First-principles data

## Sc$_2$B$_2$S$_5$O (C2)
DFT (PBE) results
remark: doubtful
electron effective mass: 1.13 electron masses

## Al$_2$Ga$_2$GeO$_8$ (C2/m)
DFT-LDA results
electron effective mass: 0.34 electron masses

## HfZrSn2Se8 (C2)
DFT (PBEsol) results
electron effective mass: 0.63 electron masses

## Al$_2$LuLaO$_6$ (I$\bar{4}$2m)
DFT (r2SCAN) results
electron effective mass: 0.70 electron masses

## Al5GaP2As3Sb (Cm)
SCAN results
electron effective mass: 0.32 electron masses

## ordered Zn$_{0.5}$Cd$_{0.5}$Ge$_{0.5}$Si$_{0.5}$O$_3$ (Pc)
DFT (r2SCAN) results
electron effective mass: 0.27 electron masses

## CsK3P2O6F2 (Pmn21)
DFT (PBEsol) results
electron effective mass: 0.51 electron masses

## ZnInGaTe4 (I-4)
DFT-LDA results
remark: doubtful
electron effective mass: 0.40 electron masses

## ordered Ba$_{0.5}$Ca$_{0.5}$Hf$_{0.75}$Ti$_{0.25}$O$_3$ (P$\bar{4}$)
PBE+U results
remark: doubtful
electron effective mass: 0.93 electron masses

## ordered Hf$_{0.5}$Zr$_{0.5}$SnS$_4$ (Pm)
PBE+D3(BJ) results
electron effective mass: 0.74 electron masses

## Mg$_4$H$_2$O$_5$ (P$\bar{3}$m1), two-dimensional crystal, 2 layers
revPBE+D3(BJ) results
remark: doubtful
electron effective mass: 1.03 electron masses

## ordered Mg$_{0.4}$Zn$_{0.2}$Cd$_{0.4}$O (Cm)
DFT-LDA results
electron effective mass: 0.17 electron masses